DFT results

At the DFT (r2SCAN) level, an O atom (bonded to 3 In and 1 Ga; 3.59 Å from the defect) at interstitial H (charge +1; as a hydroxyl; nearest metals Zn at 2.4 Å, In at 2.7 Å, Zn at 2.9 Å, Ga at 3.0 Å and Zn at 3.0 Å) in amorphous InGaZnO4 (cooled at 3 K/ps) (remark: not checked against measurements; a learned potential made the glass; includes a lasting rearrangement of the glass; without the cell's charged background, about 0.2 eV higher per unit of positive charge; with the core hole its sign may differ) shows an initial-state ΔBE(O 1s) vs. the O mean in the defect-free film of 0.70 eV and a change in the atom's initial-state O 1s binding energy on introducing the defect of 0.28 eV.